At the PBEsol level, rhombohedral Zr₄HfO₁₀ in R3̄m (at 12 GPa) shows a calculated Eg^dir of 3.853 eV. As measured, LiCl (Fm-3m) has a band gap of 9.4 eV (rock salt, mostly low-temperature values). At the HSE06 level, B1 lithium chloride shows a calculated Eg^dir of 7.867 eV. According to PBE, trigonal MgCdZn₂O₄ in P3m1 has a calculated Eg^dir of 0.587 eV. According to GW (G0W0@LDA), tetragonal lead titanium oxide in P4mm has a calculated Eg^dir of 3.943 eV.